HSE06+rVV10 on r²SCAN+rVV10 geometries predicts that a lone Zn atom on free-standing graphene with a 4-vacancy cluster comprising one C site and its three adjacent sites (remark: the same calculation in r2SCAN+rVV10 missed its lab check; a lower path may be missing) has a transition-state energy relative to the isolated atom, for passage through the sheet of 0.68 eV and a transition-state energy for passing through the sheet, relative to an adatom on the pristine sheet of 0.83 eV.

harmonic transition-state theory on r²SCAN+rVV10//rev-vdW-DF2 predicts that the reaction SiI3N(C(CH3)(NCH(CH3)2))(CH(CH3)2)* → iPr-amd* + SiI3* on Ni/Si-terminated NiSi(111) (iPr-amd: N,N'-diisopropylacetamidinate) (remark: the same calculation in rev-vdW-DF2 missed its lab check on barriers; a lower, chelated state may have been missed; only an estimate, as no saddle converged) has a base-10 logarithm of the forward reaction rate constant in s⁻¹ at 200 °C of 12.3, a base-10 logarithm of the forward reaction rate constant in s⁻¹ at 300 °C of 12.4 and a base-10 logarithm of the forward reaction rate constant in s⁻¹ at 400 °C of 12.5.

ωB97M-V//ωB97X-D3(BJ) predicts that the ReOF₃ + F⁻ channel of DEA to gaseous ReOF₄ (remark: not checked against measurements) has a thermochemical reaction threshold ΔE(0 K) of 1.29 eV.

ωB97X-D3(BJ) predicts that gaseous Y(NH2)3 (name: triamidoyttrium) has an Y–N distance (center to ligand) of 2.161 Å and a θ_N-Y-N of 120 °.

rev-vdW-DF2//r²SCAN+rVV10 predicts that the reaction BH2* → BH* + H* (decomposition of an adsorbed fragment; the group's H moves to a surface Ge atom that is three or more bonds from its site, and its B atom bonds to a surface Ge atom that is bonded to its site) at the two atoms of one dimer (Ge-BH2 and Ge-H) on otherwise adsorbate-free Si(001)-(2×1) capped by one monolayer of Ge (2.36 nm² cell) (remark: r2SCAN+rVV10 missed its lab check on barriers; the surface rearranged as it relaxed) has a barrier height of 1.61 eV and an activation energy for the back reaction of 1.04 eV.

r²SCAN+rVV10 gives zinc blende GaN co-doped with 16.7% Sr and 16.7% Zr on the cation sites (stress-free, one quasi-random Ga32Sr8Zr8N48 cell) (remark: not checked against measurements) a cell length a of 4.736 Å.

PBE0-D3(BJ) gives the gas-phase reaction Ir(hfac)(chd) + NH3 → Ir(NH2)(chd) + Hhfac (chd: 1,3-cyclohexadiene, hfac: hexafluoroacetylacetonato) (remark: not checked against measurements) a heat of reaction at 298 K (ΔH, negative if exothermic) of 115.4 kJ mol⁻¹ and a ΔS_rxn at 298 K and 1 bar of 49 J/(mol K).

HSE06 gives Te substituting for O in monoclinic hafnium(IV) oxide [P2₁/c] (in its lowest form at each charge) (remark: not checked against measurements) a relaxation volume in charge state +2 with the Fermi level at the valence band maximum of 15.1 Å³, a relaxation volume ΔV_rel of the +2 charge state, Fermi energy at the conduction band edge of 15.2 Å³, a formation energy shift per percent of tensile biaxial (001) strain, q = +2, at E_F = E_V of -377 meV/% and a formation energy change per unit tensile strain under [100] uniaxial stress, q = +2, E_F at the valence band maximum of -77 meV/%.

r²SCAN ΔSCF on r²SCAN+rVV10 geometries predicts that a C atom (bonded to 3 H and Si; C-Si 1.86 Å; one of 2 alike) of intact adsorbed SiMe3(OEt) on dried amorphous SiO2, with strained, exposed Si and 1.4 free OH per nm² (coverage 0.69 per nm²) (remark: not checked against measurements; one small patch, and a learned potential made the glass; the surface is metastable, as it has a lower form) has a core-level C 1s binding-energy shift (relative to C bonded to 3 H and Si in gaseous SiMe3(OEt)) of 0.81 eV, an initial-state part of the C 1s shift (relative to C bonded to 3 H and Si in gaseous SiMe3(OEt)) of 1.41 eV and a final-state (screening) part of the C 1s shift (relative to C bonded to 3 H and Si in gaseous SiMe3(OEt)) of -0.60 eV.

LAK on r²SCAN geometries predicts that a Ga atom (bonded to 4 O; 3.80 Å from the defect) at an O vacancy holding two H (charge +2; as one H on metal and a hydroxyl; the missing O was bonded to 3 Ga; nearest metals Ga at 1.8 Å, Ga at 1.8 Å, Ga at 2.6 Å, Ga at 3.1 Å and Ga at 3.5 Å) in amorphous Ga₂O₃ (remark: such values missed their lab check; a learned potential made the glass) has a ⁷¹Ga QCC (C_Q) of 22.4 MHz.

r²SCAN+rVV10//rev-vdW-DF2 predicts that the H₂O* + Cl* reaction yielding HCl* + OH* on the Si-terminated (021) face of TiSi₂ in the C49 structure (axis convention a < c < b) (remark: not checked against measurements) has a Δ_rE for separately adsorbed species of 0.33 eV.

r2SCAN predicts that polar orthorhombic (Pca21) HfO2 with Fe on 6.25% of the cation sites and compensating vacancies on 1.56% of the O sites (stress-free, one quasi-random Hf30Fe2O63 cell, uniform polarization reversal with oxygen crossing the cation planes, through Pbcm) (remark: not checked against measurements) has a ferroelectric switching barrier of 163.0 meV per formula unit, a total energy change on polarization reversal with the dopant configuration frozen of 3.1 meV per formula unit and a ½ΔP on switching, c-axis component of 70.4 μC/cm².